Sn2Ge5 [No. 8], phosphorus incorporated on the germanium sublattice (site 3 of 10), sublattice concentration 1/30 | GGA-PBEsol | D(E) averaged from about 0.4 eV below to about 0.4 eV above E_F 0.146 states/eV per atom
Pt2SbSe3 [No. 147], manganese incorporated on the antimony sublattice, sublattice concentration 1/6 | r²SCAN+rVV10 | D(E) averaged from about 0.4 eV below to about 0.4 eV above E_F 0.354 states/eV per atom | spin polarisation near the Fermi level -1.63 % | cell spin magnetic moment 4.551 Bohr magnetons | highest spin moment of any atom 4.547 Bohr magnetons
Fe2O3 [R-3c], Ge substituting for O, 1 in 24 | r²SCAN | D(E) averaged from about 0.4 eV below to about 0.4 eV above E_F 0.505 states/eV per atom | spin polarisation near the Fermi level -13.00 % | cell spin magnetic moment 61.1 Bohr magnetons | highest spin moment of any atom 3.866 Bohr magnetons
Y2ScAs2 [No. 127], neutral vacancy on the scandium sublattice, 30 atoms per supercell | GGA-PBEsol | D(E) averaged from about 0.4 eV below to about 0.4 eV above E_F 0.702 states/eV per atom
V6PtNi [No. 200] | HSE | D(E) averaged from about 0.4 eV below to about 0.4 eV above E_F 0.819 states/eV per atom
TaAu5 [No. 38] | GGA-PBEsol | D(E) averaged from about 0.4 eV below to about 0.4 eV above E_F 0.495 states/eV per atom
CaScSe2 [No. 123], hafnium incorporated on the calcium sublattice, sublattice concentration 1/8 | SCAN+rVV10 | D(E) averaged from about 0.4 eV below to about 0.4 eV above E_F 0.398 states/eV per atom
Pt6Cu5 [P1] | r²SCAN | D(E) averaged from about 0.4 eV below to about 0.4 eV above E_F 0.703 states/eV per atom
LaCo2B2 [No. 139] | LDA | D(E) averaged from about 0.4 eV below to about 0.4 eV above E_F 0.443 states/eV per atom
Ti2GaC MAX phase, manganese incorporated on the gallium sublattice, sublattice concentration 1/8 | GGA-PBEsol | D(E) averaged from about 0.4 eV below to about 0.4 eV above E_F 0.486 states/eV per atom | spin polarisation near the Fermi level -1.06 % | cell spin magnetic moment 3.759 Bohr magnetons | highest spin moment of any atom 3.567 Bohr magnetons
BaIr2 [No. 212], neutral oxygen interstitial defect, 24 atoms per supercell | GGA-PBEsol | D(E) averaged from about 0.4 eV below to about 0.4 eV above E_F 0.580 states/eV per atom
AgIn2 [No. 225], neutral oxygen interstitial defect, 24 atoms per supercell | BLYP | D(E) averaged from about 0.4 eV below to about 0.4 eV above E_F 0.354 states/eV per atom
PdNi4Cu3 [No. 13], indium incorporated on the palladium sublattice, sublattice concentration 1/4 | r²SCAN | D(E) averaged from about 0.4 eV below to about 0.4 eV above E_F 0.854 states/eV per atom | cell spin magnetic moment 9.629 Bohr magnetons | highest spin moment of any atom 0.712 Bohr magnetons
AuCu4 [No. 12], neutral vacancy on the gold sublattice, 30 atoms per supercell | HSE | D(E) averaged from about 0.4 eV below to about 0.4 eV above E_F 0.222 states/eV per atom
U3ReO12 [No. 229] | GGA-PBEsol (remark: doubtful) | D(E) averaged from about 0.4 eV below to about 0.4 eV above E_F 0.897 states/eV per atom | spin polarisation near the Fermi level 13.65 %
Au2Cu4Sn5Bi [No. 156], neutral vacancy on the tin sublattice (site 3 of 5), 36 atoms per supercell | HSE | D(E) averaged from about 0.4 eV below to about 0.4 eV above E_F 0.317 states/eV per atom